Task: estimate the r2SCAN+rVV10 shifted to the HSE06 gap result for matlockite-type BaIF in P4/nmm.
Answer: static refractive index n(0) 1.91, high-frequency dielectric constant 3.63, real part of the complex refractive index at 589 nm 1.95, birefringence in the long-wavelength limit 0.018, refractive-index anisotropy at 589 nm 0.020 and Abbe's number 31

Q: What does r²SCAN give for bismuth magnesium scandium oxide (BiMgSc$_2$O$_6$) in R3?
A: The modulus of rigidity is 70.5 GPa, the elastic modulus is 183 GPa, the Poisson's ratio is 0.30, the theoretical density is 5.68 g/cm^3, the bulk modulus −V(∂P/∂V) is 149 GPa and the Ranganathan–Ostoja-Starzewski anisotropy index is 0.10.

Q: What does r²SCAN give for intermetallic HfTa$_2$Mn$_3$ in P4/mmm (remark: metallic, and in good metals electrons carry most of the heat)?
A: The Pugh's ratio B/G is 2.11, the longitudinal elastic wave velocity (v$_l$) is 5.15 km/s, the shear sound velocity is 2.78 km/s, the average sound velocity is 3.10 km/s, the Debye temperature is 378 K and the minimum lattice thermal conductivity κ$_{min}$ is 1.0 W m-1 K-1.

Task: estimate the r2SCAN+rVV10 result for C$_5$H$_5$Cl$_2$CuNO in P2$_1$/c.
Answer: Néel temperature 12 K, mean-field critical temperature 154 K, Weiss temperature -146 K, energy span of the magnon dispersion 39 meV, maximum spin-wave velocity 16 km/s and lowest magnon propagation speed 6.9 km/s